Simulation summary

We ran r2SCAN meta-GGA on the (100) face of Au4Ag3Sn2 (C2/m, No. 12) (d_slab = 8.7 Å) and found that its calculated band-gap energy is 0.0 eV.

When a neutral vacancy on the silicon sublattice (V_{Si}) (5-fold site) in EuRhSi3 (I4mm, No. 107) (25-atom simulation cell) is calculated with DFT (PBEsol), the density of states within about 0.4 eV of the Fermi energy is 1.480 states/eV per atom, the spin polarization near EF is 75.24 %, the total spin magnetic moment of the cell is 33.3 μ_B and the highest spin moment of any atom is 6.616 μ_B.

When Cu3AlGa2Te6 (P31m, No. 157) is calculated with PET-OMat-S (machine-learned potential), the formation energy per atom is -0.2 eV/atom.

When nickel-site iron (Fe_{Ni}) in MgNiSi3 (C2/m, No. 12) (1 in every 10 substituted) is calculated with DFT-LDA (remark: doubtful: it includes the strain energy of another functional's geometry), the energy of substitution is 0.1 eV.

When the (100) surface of AuCu3 (I4/mmm) (5.6 Å film) is calculated with EAM (force field), the E_surf is 1.4 J/m2.

We ran HSE06 hybrid DFT on gallium-site boron (B_{Ga}) in chalcopyrite AgGaS2 (with 12.5% boron) and found that its calculated max. energy gap near EF is 2.391 eV and its calculated highest occupied to lowest unoccupied eigenvalue gap is 2.391 eV. As measured, undoped AgGaS2 (chalcopyrite, I-42d) has a band gap of 2.73 eV (300 K).

We ran HISS on the (010) face of Ti3CN2 (Cmcm, No. 63) (d_slab = 12.7 Å) and found that its density of states within about 0.2 eV of the Fermi energy is 0.271 states/eV per atom.

When the (10-11) face of La2Pd6Al (R-3m, No. 166) (d_slab = 9.6 Å) is calculated with HSE06 hybrid DFT, the density of states within about 0.2 eV of the Fermi energy is 0.274 states/eV per atom.

We ran PET-MAD-S 1.6 (machine-learned potential) on a neutral vacancy on the gold sublattice (V_{Au}) (site 4 of 5) in Au12AgZn3 (P4/mmm, No. 123) (32-atom host supercell, chemical potentials taken from the elemental phases) and found that its E_f is 0.4 eV.

We ran r2SCAN meta-GGA on MgNi2H3 (Cmce, No. 64) and found that its density of states within about 0.4 eV of the Fermi energy is 0.259 states/eV per atom.

When a neutral Cu vacancy in Ta4Cu3 (P6/mmm) (28-atom cell) is calculated with DFT (PBEsol), the density of states within about 0.4 eV of the Fermi energy is 0.841 states/eV per atom.

When a neutral vacancy on the tellurium sublattice (V_{Te}) (next to 1 Ca, 3 Pb and 2 Sn) in CaPb2SnTe4 (P2/m, No. 10) (32-atom host supercell, chemical potentials taken from the elemental phases) is calculated with MACE-MPA-0 (machine-learned potential), the E_f is 1.9 eV.

We ran PET-OMat-S+D3(BJ) (machine-learned potential) on selenium on a lattice site (Se_{I}) (site 3 of 4) in I (C2, No. 5) (1 in every 24 substituted) and found that its energy of substitution is 0.8 eV.

We ran rVV10 on a neutral vacancy on the sulfur sublattice (v_{S}) (site 2 of 3) in Mo2V2S3Te5 (P3m1, No. 156) (36-atom host supercell, chemical potentials taken from the elemental phases) and found that its E_f is 1.7 eV.

When a sheet of HfS2 (R-3m) (1 layer) is calculated with HSE06+D3, the calculated band-gap energy is 2.1 eV. When bulk HfS2 (P-3m1) is measured, the band gap is 1.96 eV (indirect).

We ran DFT (PBEsol) on the (100) face of HfMoN2 (Pnma, No. 62) (d_slab = 10.9 Å) and found that its density of states within about 0.2 eV of the Fermi energy is 0.377 states/eV per atom.